DFT-r2SCAN gives diffusion of interstitial palladium in tetragonal Ta [P4_2/mnm] a Bader charge on Pd at the saddle point of -1.50 e, a magnetic moment of Pd at the transition state of 0 μB, a relaxation volume at the saddle point of 22.2 Å^3 and a minimum Pd-Ta distance at the transition state of 2.33 angstrom.